formula & space group & method & result \\
\hline
PdAsS & No. 31 & r2SCAN meta-GGA & mass density 6.40 g/cm3; energy relative to competing phases 26 meV per atom; cohesion energy 3.69 eV atom⁻¹; electronic density of states at the Fermi level N(E$_{F}$) 0.55 per eV per atom \\
KAuTe & Pmma & r2SCAN meta-GGA & mass density 5.52 g/cm3; energy relative to competing phases 11 meV per atom; cohesion energy 2.94 eV atom⁻¹ \\
LaCu3Ga2 & Cmmm & r2SCAN meta-GGA & mass density 7.80 g/cm3; energy relative to competing phases 14 meV per atom; cohesion energy 3.94 eV atom⁻¹; electronic density of states at the Fermi level N(E$_{F}$) 0.40 per eV per atom \\
lithium beryllium tin fluoride LiBeSnF$_{5}$ & No. 12 & r²SCAN+rVV10 & mass density 4.03 g/cm3; energy relative to competing phases 98 meV per atom; cohesion energy 4.63 eV atom⁻¹ \\